Computed values

HSE06 ΔSCF on r²SCAN geometries predicts that a Zn atom (neighbours O at 1.92, 1.98 and 2.00 Å; H at 1.70 Å; nearest metal Zn at 2.82 Å; 1.7 Å from the defect) at interstitial H (charge -1; as H on metal; nearest metals Zn at 1.7 Å, In at 1.8 Å, Ga at 2.5 Å, Zn at 3.3 Å and Zn at 3.3 Å) in InGaZnO$_4$ quenched into the amorphous state at 270 K ps⁻¹ (remark: not checked against measurements; a learned potential made the glass; usually not the lowest form at this charge; without the cell's charged background, about 0.2 eV higher per unit of positive charge) has a Zn 2p chemical shift in binding energy, referenced to the average of all Zn sites in the defect-free film of 0.23 eV.